DFT results

* Ca₂PdSi₂ in P4/mbm, tetragonal: r2SCAN first-neighbor distance r(Si–Si) 2.50 Å, closest Pd–Si contact distance 2.58 Å, closest Ca–Si contact distance 2.95 Å
* CuIn₅ in I4/mcm, tetragonal: r2SCAN closest Cu–In contact distance 2.85 Å
* BaAsSe₂F in P1̄, triclinic: r2SCAN+rVV10 closest As–Se contact distance 2.34 Å, closest Ba–F contact distance 2.65 Å
* CsRb2OsCl8 in P2/m: r2SCAN+rVV10 closest Os–Cl contact distance 2.30 Å, closest Rb–Cl contact distance 3.09 Å, closest Cs–Cl contact distance 3.38 Å
* cubic Laves phase TiBe₂: r2SCAN first-neighbor distance r(Be–Be) 2.27 Å, closest Ti–Be contact distance 2.67 Å
* Sr₂AgSn₆ in Amm2, orthorhombic: r2SCAN closest Ag–Sn contact distance 2.69 Å, first-neighbor distance r(Sn–Sn) 2.85 Å, closest Sr–Sn contact distance 3.41 Å
* NiRhZnAl in F4̄3m, cubic: r2SCAN closest Ni–Al contact distance 2.53 Å, closest Ni–Zn contact distance 2.53 Å, closest Rh–Zn contact distance 2.53 Å
* ZrMo₅ in C2/m, monoclinic: r2SCAN first-neighbor distance r(Mo–Mo) 2.66 Å, closest Zr–Mo contact distance 2.83 Å
* BaPtSb in P6₃/mmc, hexagonal: r2SCAN+rVV10 closest Pt–Sb contact distance 2.63 Å, closest Ba–Sb contact distance 3.60 Å
* C24H22CuN4O4 in P-1: r2SCAN+rVV10 closest H–C contact distance 1.08 Å, closest C–O contact distance 1.27 Å, closest N–C contact distance 1.31 Å, first-neighbor distance r(C–C) 1.39 Å, closest Cu–O contact distance 1.92 Å
* Zr₅Mn₄Zn in P4/mmm, tetragonal: r2SCAN closest Zr–Mn contact distance 2.92 Å, closest Zr–Zn contact distance 2.93 Å
* Zr₃Al in Pm3̄n, cubic: r2SCAN first-neighbor distance r(Zr–Zr) 2.77 Å, closest Zr–Al contact distance 3.10 Å